Crystal	Space group	Case	Theory	Remark	Result
Sc₄C₂F₃	No. 164	nanosheet, N = 2 layers	r2SCAN	-	density of states within about 0.2 eV of the Fermi energy 0.299 states/eV per atom
Ta₄In	No. 12	-	HSE06	-	density of states within about 0.2 eV of the Fermi energy 0.674 states/eV per atom
(100)-oriented Si₂C surface	No. 119	9.7 Å slab	WC	-	density of states within about 0.2 eV of the Fermi energy 0.153 states/eV per atom
SrVCoP₂	No. 119	-	HLE17	-	density of states within about 0.2 eV of the Fermi energy 0.491 states/eV per atom; spin polarization ratio near the Fermi energy -32.12 %; largest local spin magnetic moment μ_spin 1.897 μB
(101)-oriented ScTi₂Co₃ surface	No. 123	11.3 Å slab	PBEsol	-	density of states within about 0.2 eV of the Fermi energy 0.822 states/eV per atom; spin polarization ratio near the Fermi energy 10.90 %; largest local spin magnetic moment μ_spin 0.593 μB
NbW₂S₃Te₃	No. 8	nanosheet, N = 2 layers	TASK	-	density of states within about 0.2 eV of the Fermi energy 0.373 states/eV per atom
CrB	-	(100) film, about 9 Å thick, with Ta for the outermost Cr	HSE06	-	density of states within about 0.2 eV of the Fermi energy 0.442 states/eV per atom
Mg₅Bi	-	(10-10)-oriented film, ~8 Å slab cut parallel to {11-20} of the hexagonal parent structure, with Cd occupying the outermost Mg sites	HSEsol	-	density of states within about 0.2 eV of the Fermi energy 0.340 states/eV per atom
(110)-oriented Y₂PtAl surface	No. 123	10.0 Å slab	SG4	-	density of states within about 0.2 eV of the Fermi energy 0.617 states/eV per atom
TiNiCuAl	-	(110)-oriented film, ~8 Å thick, outermost Al replaced by Co	PBEsol	-	density of states within about 0.2 eV of the Fermi energy 0.844 states/eV per atom; spin polarization ratio near the Fermi energy -12.37 %; largest local spin magnetic moment μ_spin 0.486 μB
TaNb₂W₂Mo	No. 38	-	PBEsol	-	density of states within about 0.2 eV of the Fermi energy 0.608 states/eV per atom; shear modulus (VRH average) 87.17 GPa; E_VRH 234.0 GPa; VRH Poisson's ratio 0.342; longitudinal wave speed cL in a polycrystal 5.092 km s⁻¹; polycrystalline shear wave velocity 2.495 km s⁻¹
ScPtAgZn	-	(110)-oriented film, ~9 Å thick, outermost Ag replaced by Au	PBEsol	doubtful	density of states within about 0.2 eV of the Fermi energy 0.480 states/eV per atom
(100)-oriented YCo₂P₂ surface	No. 129	7.7 Å slab	r2SCAN	-	density of states within about 0.2 eV of the Fermi energy 0.499 states/eV per atom; spin polarization ratio near the Fermi energy -10.42 %
Ti₂MoAl₃	-	(100)-oriented film, ~8 Å thick, indexed on the ordered crystal's axes, outermost Al replaced by Ga	r2SCAN	-	density of states within about 0.2 eV of the Fermi energy 0.510 states/eV per atom
CaTaGe	P4/nmm	(101) surface, 14.3 Å film	r2SCAN+SOC	-	density of states within about 0.2 eV of the Fermi energy 0.508 states/eV per atom
(001)-oriented TaRh₂ surface	No. 62	4.1 Å slab	PBEsol	-	density of states within about 0.2 eV of the Fermi energy 0.657 states/eV per atom